First-principles data

Formula, Symmetry, Functional, Bulk modulus B [GPa]
Mg₅CdS₆, "P31m, trigonal", r2SCAN+rVV10, 61
CuIn₃₁Te₁₆S₃₂, "Cm, monoclinic", r2SCAN+rVV10, 20
Li₄Cr₃Ti₃V₂O₁₆, "Cm, monoclinic", r²SCAN, 155
Hf₄TaN₄, "I4/m, tetragonal", r²SCAN, 263
LiSrBS₃, "Pnma, orthorhombic", r2SCAN+rVV10, 41
Ti₅Re₁₁, "Pm3̄m, cubic", r²SCAN, 301
CeRhAl, "Pnma, orthorhombic", r²SCAN, 94
Ti₃Hg₃O, "Fd3̄m, cubic", r2SCAN+rVV10, 116
Na₃AlP₂, "Ibam, orthorhombic", r²SCAN, 30
CuMg8Cd16Zn7Se32, C2, r2SCAN+rVV10, 56
Sr16Cu7MnO28, P1, r2SCAN+U, 105
Sc5As4Te, Immm, r²SCAN, 86
ZrCuZn₅, "Pnma, orthorhombic", r²SCAN, 116
Zr2Ti3Ge4, Pnma, r²SCAN, 141
Hf₂Zr₂O, "Cmce, orthorhombic", r²SCAN, 135
Ir₂TaGa, "P4/mmm, tetragonal", r²SCAN, 274